First-principles data

hexagonal CrN in P-62m; HSE06 hybrid DFT; average DOS within approximately ±0.2 eV of the Fermi level: 0.265 states/eV per atom; spin polarization near the Fermi level: 48.25 %; largest local spin magnetic moment μ_spin: 1.605 Bohr magnetons; vs experimental value: CrN (phase not stated): ordered moment 2.4 μB (for Cr, 77 K)
tetragonal SnVZr in P4/nmm, on the lattice of ZrTiSn; HSE06 hybrid DFT; average DOS within approximately ±0.2 eV of the Fermi level: 0.435 states/eV per atom
tetragonal CuNi4Rh3 in P4/mmm, on the lattice of Rh3CuAl4; DFT (PBEsol); average DOS within approximately ±0.2 eV of the Fermi level: 1.789 states/eV per atom; spin polarization near the Fermi level: -9.64 %; largest local spin magnetic moment μ_spin: 0.507 Bohr magnetons
tetragonal Ta2VW3 in P4/mmm; LDA (VWN); average DOS within approximately ±0.2 eV of the Fermi level: 0.788 states/eV per atom
PdNi2InSb in P3m1, at 5 GPa; HSE06 hybrid DFT; average DOS within approximately ±0.2 eV of the Fermi level: 0.365 states/eV per atom
cubic AgPdSc2 in Fm-3m; DFT-LDA; average DOS within approximately ±0.2 eV of the Fermi level: 0.801 states/eV per atom; ⟨v_F⟩: 4.666 10⁵ m/s
tetragonal MgNiP in P4/nmm; SCAN; average DOS within approximately ±0.2 eV of the Fermi level: 0.486 states/eV per atom
trigonal Cu3O in P-31m, at 6 GPa; LDA (VWN); average DOS within approximately ±0.2 eV of the Fermi level: 0.225 states/eV per atom
cubic AlCoPtTi in F-43m; HSE06 hybrid DFT (remark: not the ground state); average DOS within approximately ±0.2 eV of the Fermi level: 0.074 states/eV per atom; spin polarization near the Fermi level: 98.98 %; Voigt–Reuss–Hill shear modulus: 97.92 GPa; aggregate Young's modulus Y (VRH): 249.8 GPa; elastic tensor component C11: 262.4 GPa; elastic tensor component C12: 147.1 GPa
hexagonal CaCu4Ni in P-6m2; optPBE-vdW; average DOS within approximately ±0.2 eV of the Fermi level: 0.379 states/eV per atom
CoRu3Ni4 in P4/mmm, on the lattice of CoPt3Ni4; TASK; average DOS within approximately ±0.2 eV of the Fermi level: 1.438 states/eV per atom; spin polarization near the Fermi level: -23.29 %; largest local spin magnetic moment μ_spin: 2.144 Bohr magnetons
cubic AlCuPtTi in F-43m; MS2; average DOS within approximately ±0.2 eV of the Fermi level: 0.396 states/eV per atom; ⟨v_F⟩: 2.837 10⁵ m/s